Computed values

According to PBEsol, HgZnBa$_{2}$O$_{4}$ (P2/m) (remark: doubtful) has a hole effective mass (harmonic mean over directions) of 1.270 m_0.
At the mTASK level, Lu$_{2}$SSe$_{2}$ (Immm) (under uniaxial strain of +2% in the [001] direction) shows a hole effective mass (harmonic mean over directions) of 0.443 m_0.
At the r2SCAN level, RbBrF (I4/mmm) (at the lattice parameters of RbClF) shows a hole effective mass (harmonic mean over directions) of 2.034 m_0.
At the r2SCAN level, Bi$_{4}$CsTe$_{6}$ (C2/m) shows a hole effective mass (harmonic mean over directions) of 0.185 m_0.
According to LDA, LiInO2 (R-3m) (remark: doubtful) has a hole effective mass (harmonic mean over directions) of 1.685 m_0.
At the HSE06 level, C$_{4}$H$_{7}$BrINSe$_{2}$ (Cc) (remark: doubtful) shows a hole effective mass (harmonic mean over directions) of 4.410 m_0.
At the GLLB-SC level, PtK$_{2}$I$_{6}$ (P4/mnc) shows a hole effective mass (harmonic mean over directions) of 0.599 m_0.
According to PBEsol, LiCN (Pnma) (+3.6% shear strain between [001] and [010]) (remark: doubtful: two programs disagree under PBEsol) has a hole effective mass (harmonic mean over directions) of 6.210 m_0.
At the r2SCAN level, MnMgTeO$_{6}$ (P312) (remark: not the ground state) shows a hole effective mass (harmonic mean over directions) of 2.795 m_0, a G$_{H}$ of 80.06 GPa, a Young's modulus (Voigt–Reuss–Hill average) of 201.4 GPa, a C$_{11}$ of 326.8 GPa, a C$_{12}$ of 119.8 GPa and a C$_{13}$ of 66.15 GPa.
At the PBEsol level, GaSrSiH (P3m1) (+1.2% (10$\bar{1}$0) biaxial strain) (remark: doubtful: two programs disagree under PBEsol) shows a hole effective mass (harmonic mean over directions) of 0.461 m_0.
According to r2SCAN, Sr2LaTaO6 (C2/m) (-3% biaxial strain in the (001) plane, other dimensions held) has a hole effective mass (harmonic mean over directions) of 2.990 m_0, a strain energy of 26.52 meV/atom and a mean in-plane normal stress in the tension-positive convention of -9.529 GPa.
According to LDA, CS$_{2}$ (Cmce) (2 GPa) has a hole effective mass (harmonic mean over directions) of 0.740 m_0.
At the PBEsol level, Li3ClI2 (Imm2) shows a hole effective mass (harmonic mean over directions) of 1.050 m_0.
At the SG4 level, Au$_{2}$SrF$_{12}$ (P$\bar{4}$m2) (remark: doubtful) shows a hole effective mass (harmonic mean over directions) of 4.226 m_0.
According to mBJ, ordered In$_{0.5}$Al$_{0.5}$Sb (R3m) (-1% (0001) biaxial strain) has a hole effective mass (harmonic mean over directions) of 0.159 m_0.
At the rVV10 level, C$_{4}$H$_{8}$N$_{2}$S$_{2}$ (C2/c) (6 GPa) shows a hole effective mass (harmonic mean over directions) of 1.986 m_0.
At the r2SCAN level, Cu2InGaS4 (I-42m) (at 3 GPa) shows a hole effective mass (harmonic mean over directions) of 0.383 m_0.
According to LDA, C$_{10}$H$_{4}$Cl$_{2}$N$_{4}$S$_{4}$ (P2$_{1}$/c) has a hole effective mass (harmonic mean over directions) of 0.941 m_0.
At the mTASK level, alpha-WCl$_{6}$ (+4.5% [1$\bar{1}$00]/[11$\bar{2}$0] shear strain) (remark: doubtful) shows a hole effective mass (harmonic mean over directions) of 3.970 m_0.
At the MS2 level, AlGaPAs (P3m1) ((0001) plane strained biaxially by +3%, remaining dimensions unchanged) shows a hole effective mass (harmonic mean over directions) of 0.205 m_0, a strain energy of 23.38 meV/atom and a mean in-plane normal stress in the tension-positive convention of 5.464 GPa.
According to PBEsol, ordered Zr$_{0.75}$Ti$_{0.25}$O$_{2}$ (I$\bar{4}$2m) ((001) plane strained biaxially by +1.6%, remaining dimensions unchanged) (remark: doubtful) has a hole effective mass (harmonic mean over directions) of 1.689 m_0.
At the rev-vdW-DF2 level, Mo$_{2}$WSe$_{4}$Te$_{2}$ (P3m1) shows a hole effective mass (harmonic mean over directions) of 0.769 m_0.
According to r2SCAN, Na3SiH7 (P4/mbm) has a hole effective mass (harmonic mean over directions) of 2.803 m_0.
At the r2SCAN level, SrNaSbCl$_{6}$ (P312) (at the lattice parameters of NaCaSbCl$_{6}$) shows a hole effective mass (harmonic mean over directions) of 1.188 m_0, a G$_{H}$ of 8.73 GPa, a Young's modulus (Voigt–Reuss–Hill average) of 23.64 GPa, a C$_{11}$ of 42.29 GPa and a C$_{12}$ of 27.37 GPa.